formula & symmetry & case & theory & energy relative to the R3 order with 25% unlike pairs [meV/atom] \\
\hline
Ga$_{2}$InScO$_{6}$ & R3 & R3 order with 38% unlike pairs & PET-OMat-S+D3(BJ) (machine-learned potential) & 0.835 \\